formula & space group & case & functional & remark & result \\
\hline
Ge(111), with one H on each top Ge atom & - & etch step (*Ge)SiH2Cl + H2O(g) → *GeH + SiH2Cl(OH)(g) (H2O breaking the last Si-Ge back bond), 1.25 nm² cell & r2SCAN+rVV10 & - & barrier ZPE correction (referenced to the adsorbed initial state) 0.01 eV; ZPE correction to the transition-state energy relative to the separated reactants 0.06 eV; ΔE$_{ZPE}$ of adsorption into the pre-reaction state 0.05 eV; ZPE contribution to the overall reaction energy (reactants and products both separated) -0.01 eV \\
alpha-quartz GeO2 & P3121 & Mg on Ge's site, charge +1, spin 3/2, about C2 symmetry, nucleus: O with 1 Ge at 1.82 Å and 1 Mg at 1.97 Å, with the most spin, mean of 2 alike & DD-PBE0 on HSE06 geometries & a lower, rearranged state exists; the ground state is unsure & Fermi contact hyperfine coupling a$_{iso}$ of ¹⁷O -17.0 MHz; anisotropic part b of the ¹⁷O hyperfine interaction (A∥ = a$_{iso}$ + 2b) -45.6 MHz; nuclear quadrupole coupling constant of ¹⁷O -15.2 MHz; net spin within the atom's Voronoi cell 0.944 electrons \\
Si vacancy near the SiO$_{2}$ interface with fully relaxed (001)-oriented Si$_{0.5}$Ge$_{0.5}$ & - & 0.8 Å into the Si0.5Ge0.5 from interface 2, at a site bonded to 1 Ge + 2 O + 1 Si & DFT-HSE06 & one site in one model; one charge is only metastable; includes a wider rearrangement of the stack; this method missed its lab check & (+2/+1) charge transition level above the VBM of Si$_{0.5}$Ge$_{0.5}$ -0.30 eV; energy from the +2/+1 defect transition level up to the Si$_{0.5}$Ge$_{0.5}$ CBM 1.23 eV; (+2/+1) charge transition level above the VBM of amorphous SiO$_{2}$ 3.96 eV; E$_{CBM}$(a-SiO$_{2}$) − ε(+2/+1) 3.51 eV; (+1/0) charge transition level above the VBM of Si$_{0.5}$Ge$_{0.5}$ -0.21 eV; energy from the +1/0 defect transition level up to the Si$_{0.5}$Ge$_{0.5}$ CBM 1.14 eV \\
gaseous FeCpEt(CO) & - & name: carbonyl(cyclopentadienyl)(ethyl)iron & binary-encounter-Bethe (BEB) theory on G0W0 levels//ωB97X-D3(BJ) & not checked against measurements; a ground state's spin is unsure & total ionization cross section at an incident electron energy of 50 eV 23.5 Å²; total ionization cross section at an incident electron energy of 70 eV 25.3 Å²; total ionization cross section at an incident electron energy of 100 eV 25.2 Å²; total ionization cross section at an incident electron energy of 200 eV 20.8 Å²; total ionization cross section at an incident electron energy of 500 eV 12.8 Å²; total ionization cross section at an incident electron energy of 1000 eV 7.87 Å² \\
amorphous In-Ga-Zn-O (In:Ga:Zn = 1:3:6) & - & O atom (of a hydroxyl; neighbours Zn at 1.98 Å (which has 4 O), Zn at 2.05 Å (4 O), Zn at 2.08 Å (4 O); H at 0.997 Å; 1.0 Å from the defect) at interstitial H (charge +1; as a hydroxyl; nearest metals Zn at 2.4 Å, Zn at 2.4 Å, Zn at 2.5 Å, Ga at 2.6 Å and Zn at 2.6 Å) & DFT-r2SCAN & such values missed their lab check; a learned potential made the glass & C_Q(¹⁷O) -3.81 MHz; asymmetry parameter of the nuclear quadrupole interaction 0.44 \\
polar orthorhombic (Pca21) ZrO2 with Ba on 3.12% of the cation sites and Nb on 6.25% of the cation sites & - & stress-free, one quasi-random Zr29Nb2BaO64 cell, lowest unconstrained path found for polarization reversal in 32 formula units & DFT-PBEsol & not checked against measurements & energy barrier for polarization reversal 29.2 meV per formula unit \\
clean α-Al$_{2}$O$_{3}$(0001) surface & - & band of the symmetric Si-C stretch of CH3 bonded to Si (one mode per cell) at the reacting site after the step SiMe2(NMe2)2 → SiMe2(NMe2)* + NMe2*, cell area 1.4 nm² & DFT-PBEsol & not checked against measurements; other bonds also changed, which the equation doesn't show; the product may have lower forms; rough, from few k-points & absolute IR intensity A per cell (E ∥ surface, both directions summed) 190 km/mol \\
MgO & Fm-3m & Au on Mg's site, net spin 2 μB at charge +1 and 1 μB at charge 0 & DD-r2SCAN & the spin is unsure & total mass-weighted distortion ΔQ (+1/0) 1.60 amu^½ Å; largest shift in atomic position between the relaxed +1 and 0 charge states 0.20 Å \\